First-principles data

compound, space group, system, method, result
orthorhombic Y2AuZn3Ga4, "C222, No. 21", "Cd_Ga center (site 1 of 3), 1 out of 12", PET-OMAD-S (machine-learned potential), substitution energy 0.37 eV
monoclinic Ag5Cu2, "C2/m, No. 12", "neutral Ag_Cu center, 35-atom simulation cell", GAM, density of states within about 0.4 eV of the Fermi level 0.279 states/eV per atom
monoclinic FrPbSb, "C2/m, No. 12", "(110) facet, film 8.6 angstroms in thickness", optB86b-vdW, computed smallest direct gap 0.515 eV
tetragonal RbKMgH4, "I4mm, No. 107", -, r2SCAN+rVV10, formation energy -0.36 eV/atom
hexagonal ScCo6Ge6, "P6/mmm, No. 191", "(10-11) facet, film 3.8 angstroms in thickness", DFT (PBEsol), computed band gap 0.00 eV
CsHSe, -, "(100) film, about 10 Å thick (on the ordered crystal's own axes), with Na for the outermost Cs", TASK, ionization potential 5.06 eV
orthorhombic Ba2TaRuO6, "Cmmm, No. 65", "Cl_O center (next to 2 Ru), 1 out of 18", rMS-RPBEl, density of states within about 0.4 eV of the Fermi level 0.140 states/eV per atom; spin polarisation near the Fermi level -23.77 %; net spin moment of the cell 2 μB; largest spin moment on one atom 0.881 μB
orthorhombic InGaNSb, "Pmn21, No. 31", "(100) facet, film 7.6 angstroms in thickness", GAM, computed smallest direct gap 0.841 eV